Task: estimate the PBEsol (partly with r²SCAN force constants) + T-matrix and Boltzmann transport result for a substitutional Pd atom (Pd$_{\mathrm{C}}$) in cubic diamond (carbon) (charge -1, 3 unpaired electrons, no free-carrier scattering, 1e20 defects/cm³) (remark: the same calculation in r2SCAN missed its lab check on dopants that give free carriers; leaves out scattering by the defect's spin or reorientation; from a small supercell, whose images affect the defect strongly).
Answer: mean phonon-defect scattering rate (4 THz) 13 ns⁻¹, mean phonon-defect scattering rate (6 THz) 800 ns⁻¹, mean phonon-defect scattering rate (8 THz) 53 ns⁻¹, mean phonon-defect scattering rate (12 THz) 48 ns⁻¹, mean phonon-defect scattering rate (16 THz) 120 ns⁻¹ and mean phonon-defect scattering rate (24 THz) 110 ns⁻¹